{"compound": "PuH2", "space_group": "Fm-3m", "system": "W substituting for Pu, 1 in 8", "method": "DFT-LDA", "remark": "not the ground state", "density of electronic states g(E) within roughly 0.4 eV on either side of the Fermi level [states/eV per atom]": 1.616, "spin polarization around the Fermi energy [%]": 81.62, "cell spin magnetic moment [μ_B]": 37.98, "highest spin magnetic moment among all atomic sites [μ_B]": 4.170}
{"compound": "RuGa", "space_group": "P4/mmm, tetragonal", "system": "substitutional indium on the gallium site, under -1.5% of biaxial strain in the (001) plane, 25% In", "method": "DFT-LDA", "density of electronic states g(E) within roughly 0.4 eV on either side of the Fermi level [states/eV per atom]": 0.880}
{"compound": "HfNb4N5", "space_group": "I4/m, tetragonal", "system": "(100) surface plane, 14.1 Å film", "method": "EV93", "density of electronic states g(E) within roughly 0.2 eV on either side of the Fermi level [states/eV per atom]": 0.330}
{"compound": "CoPt3Ni4", "space_group": "P4/mmm, tetragonal", "method": "r2SCAN+rVV10", "remark": "doubtful: it includes the strain energy of another functional's geometry", "formation energy [eV per atom]": -0.07}
{"compound": "VSnS4", "space_group": "P2/c, monoclinic", "system": "sheet, 1 layer", "method": "rVV10", "ionisation energy [eV]": 6.04}
{"compound": "InMnI3", "space_group": "C2/m, monoclinic", "system": "(110) surface plane, 8.5 Å film", "method": "HSE", "remark": "not the ground state", "ionisation energy [eV]": 6.34}
{"compound": "corundum-type In2O3", "space_group": "R-3c", "system": "As substituting for In, 1 in 12", "lab value": "undoped In2O3 (corundum type, R-3c): band gap 3.0 eV (approximate)", "method": "HSE", "computed maximum gap around the Fermi energy [eV]": 1.530, "computed HOMO-LUMO gap [eV]": 1.530}
{"compound": "In5GaTeSe5", "system": "sheet", "method": "HSE12", "remark": "doubtful", "ionisation energy [eV]": 6.37}
{"compound": "CsNaTlBi", "space_group": "R3m, rhombohedral", "system": "neutral sodium vacancy, 32-atom cell, from the pure elements", "method": "PET-OMat-S (machine-learned potential)", "E_form [eV]": 0.84}
{"compound": "CrN", "space_group": "I4/m", "method": "PBEsol+DMFT", "largest paramagnetic-state d-shell local moment at long times [μ_B]": 0.349, "largest unscreened (instantaneous) d-shell local moment [μ_B]": 1.937}
{"compound": "Mg3Nb6O11", "space_group": "P-3m1", "system": "Ba substituting for Mg (6-fold site), 1 in 6", "method": "r2SCANh", "computed maximum gap around the Fermi energy [eV]": 1.418, "computed HOMO-LUMO gap [eV]": 1.418}
{"compound": "TiNb2Ge2", "space_group": "P4/mbm", "system": "(100) surface, 13.5 Å film", "method": "vdW-DF3-opt2", "remark": "doubtful: it includes the strain energy of another functional's geometry", "specific surface energy [J/m^2]": 2.62}
{"compound": "BiTe2", "space_group": "C2/m, monoclinic", "method": "r2SCAN+D3(BJ)", "lattice parameter along the a axis [Å]": 18.34, "unit-cell edge length b [Å]": 4.425, "unit-cell edge length c [Å]": 13.22}
{"compound": "CaNi2P4", "space_group": "Fddd, orthorhombic", "system": "(010) surface plane, 11.5 Å film", "method": "r2SCAN+rVV10", "density of electronic states g(E) within roughly 0.2 eV on either side of the Fermi level [states/eV per atom]": 0.407}
{"compound": "CaMg8Al4", "space_group": "C2/m, monoclinic", "system": "neutral oxygen in an interstitial position, 26-atom cell", "method": "revTPSS", "density of electronic states g(E) within roughly 0.4 eV on either side of the Fermi level [states/eV per atom]": 0.367}
{"compound": "Pt5Ni", "space_group": "Pm, monoclinic", "method": "PBEsol+DMFT", "largest paramagnetic-state d-shell local moment at long times [μ_B]": 0.544, "largest unscreened (instantaneous) d-shell local moment [μ_B]": 1.061, "quasiparticle mass enhancement factor m*/mb": 1.339}
{"compound": "Ba5Al5Sn", "space_group": "P-6m2", "system": "Ga substituting for Al (4-fold site), 1 in 20", "method": "rMS-RPBEl", "remark": "doubtful: it includes the strain energy of another functional's geometry", "substitutional energy [eV]": -0.20}
{"compound": "PtSnMoS6", "space_group": "P312, trigonal", "system": "sheet, 1 layer", "method": "r²SCAN", "conduction band minimum below the vacuum level [eV]": 5.52}
{"compound": "ScHf2NbO8", "space_group": "I-4, tetragonal", "system": "neutral scandium on the hafnium site (8-fold site), 24-atom cell, from the pure elements", "method": "GGA-PBEsol", "E_form [eV]": 2.65}
{"compound": "BaB6", "space_group": "Pm-3m, cubic", "system": "(110) surface plane, 15.0 Å film", "lab value": "BaB6 (Pm-3m): work function 3.45 eV (Richardson constant 16 A/cm2K2)", "method": "vdW-DF3-opt1", "electron work function [eV]": 4.80}
{"compound": "Mg2Zn3S2Te3", "space_group": "Cm, monoclinic", "system": "neutral zinc vacancy (site 2 of 3), 30-atom cell", "method": "M06-SX", "computed maximum gap around the Fermi energy [eV]": 2.310, "computed HOMO-LUMO gap [eV]": 0.000, "cell spin magnetic moment [μ_B]": 0.000, "highest spin magnetic moment among all atomic sites [μ_B]": 0.000}
{"compound": "Cd3ZnS3Te", "space_group": "P1, triclinic", "system": "substitutional indium on the cadmium site (site 2 of 6), 1 in 12", "method": "r²SCAN", "substitutional energy [eV]": 1.05}
{"compound": "Ba2Ga3Si", "space_group": "P-6m2, hexagonal", "system": "neutral barium interstitial, 24-atom cell, from the pure elements", "method": "DFT-LDA", "remark": "doubtful: it includes the strain energy of another functional's geometry", "E_form [eV]": 1.52}
{"compound": "Zn2WO4", "space_group": "C2/c, monoclinic", "system": "(001) surface plane, 10.8 Å film", "method": "GGA-PBEsol", "remark": "doubtful: the cells may differ in a second way, such as a distortion that only some of them made, so their differences needn't come from the stated change", "specific surface energy [J/m^2]": 0.85}